First-principles data

hydrogenated amorphous silicon carbide (SiC:H) with 42% H (modelled as Si40C44H60), reaction Si-CH3 + H2S → Si-SH + CH4 of one molecule with one Si-CH3 bond, at one 1.89 Å bond picked for a low product, with the attacked Si bonded to 4 C, and the leaving C to 3 H and 1 Si at angles of 104°, 109° and 122° to the bond, in the product by r²SCAN+rVV10 (remark: the glass is a bond-switching model) => distance from the attacked Si to the molecule's S 2.19 Å